Within BEEF-vdW, Sr3SSe2 (space group #164) (at 0.5 GPa) is found to have a volume per atom of 30.3 Å³/atom. Ti3VC2N2 (space group #99) was studied in DFT-r2SCAN, where its volume per atom equals 9.5 Å³/atom.